Computed values

Within LDA, the (11-20) surface of In4P3Sb (R3m) (4.3 Å film) is found to have a conduction band minimum below the vacuum level of 3.82 eV.
the TiCsSeS2(110) surface (P-1, no. 2) (film thickness 10.3 Å) was studied in LDA, where its conduction band minimum below the vacuum level equals 3.74 eV.
the Cu2Ge3O8(110) surface (C2/m, no. 12) (film thickness 9.7 Å) was studied in HISS (remark: not the ground state), where its conduction band minimum below the vacuum level equals 4.41 eV.
the AlGaB2P4(010) surface (Cm, no. 8) (film thickness 3.5 Å) was studied in HSE06, where its conduction band minimum below the vacuum level equals 3.93 eV.
Within r2SCAN, the (001) surface of SnGe2 (Imma) (9.0 Å film, hydrogen-capped) is found to have a conduction band minimum below the vacuum level of 3.87 eV.
Within r2SCAN, the SrNa2O2(11-20) surface (P-3m1, no. 164) (film thickness 11.2 Å) is found to have a conduction band minimum below the vacuum level of 1.34 eV.
the Ba2GeO4(001) surface (I4/mmm, no. 139) (film thickness 19.4 Å) was studied in r2SCAN, where its conduction band minimum below the vacuum level equals 0.52 eV.
Within WC, the (010) surface of Sn2Ge3S2Se3 (Cm) (5.9 Å film) is found to have a conduction band minimum below the vacuum level of 4.00 eV.
Within r2SCAN, the Zr2N2Te(11-20) surface (P6_3/mmc, no. 194) (film thickness 5.5 Å) is found to have a conduction band minimum below the vacuum level of 4.77 eV.
the ZnRbP(11-20) surface (P6_3/mmc, no. 194) (film thickness 8.1 Å) was studied in HSE06, where its conduction band minimum below the vacuum level equals 1.90 eV.
Within vdW-DF-cx, the orthorhombic YLaO3(100) surface (Pnma, no. 62) (film thickness 12.1 Å) is found to have a conduction band minimum below the vacuum level of 1.73 eV.
Within r2SCAN, the Al3InP3As(010) surface (Cm, no. 8) (film thickness 6.0 Å) is found to have a conduction band minimum below the vacuum level of 4.86 eV.
An ultrathin sheet of Bi4Sb2S2Te7 (P1, no. 1) (1L nanosheet) was studied in TASK (remark: doubtful), where its conduction band minimum below the vacuum level equals 4.19 eV.
Within SCAN, the AlAgSe2(11-20) surface (P3m1, no. 156) (film thickness 7.4 Å) is found to have a conduction band minimum below the vacuum level of 3.55 eV.
Within HSE06, the EuLiO2(100) surface (Pnma, no. 62) (film thickness 5.6 Å) (remark: doubtful) is found to have a conduction band minimum below the vacuum level of 2.26 eV.
the RhRb3H6(110) surface (Fm-3m, no. 225) (film thickness 12.2 Å) was studied in HSE06, where its conduction band minimum below the vacuum level equals 1.30 eV.
the TlRbCsSb(010) surface (Imm2, no. 44) (film thickness 6.2 Å) was studied in HSE06, where its conduction band minimum below the vacuum level equals 1.00 eV.
Within LDA, the (100) surface of InAl2As3 (Pmn21) (12.3 Å film) is found to have a conduction band minimum below the vacuum level of 4.31 eV.
A (100)-oriented slab of Ba2OHI (slab thickness of about 12 Å, indexed in the ordered cell, Ba atoms nearest the surface replaced with Pb) was studied in PBEsol, where its conduction band minimum below the vacuum level equals 2.41 eV.
An ultrathin sheet of Bi2STeI2 was studied in HISS (remark: doubtful), where its conduction band minimum below the vacuum level equals 4.70 eV.
the MoWSi2C4(11-20) surface (P3m1, no. 156) (film thickness 7.7 Å) was studied in r2SCAN, where its conduction band minimum below the vacuum level equals 4.67 eV.
Within r2SCAN, an arsenic-for-phosphorus substitution in a sheet of AlNaP2Se6 (12.5% As-doped) is found to have a conduction band minimum below the vacuum level of 4.03 eV.
Within r2SCAN, the SrRbSb(100) surface (P4/nmm, no. 129) (film thickness 8.4 Å) is found to have a conduction band minimum below the vacuum level of 2.37 eV.
A tellurium-for-sulfur substitution in a sheet of InGeS3 (4.17% Te-doped) was studied in HSE06 (remark: doubtful), where its conduction band minimum below the vacuum level equals 4.30 eV.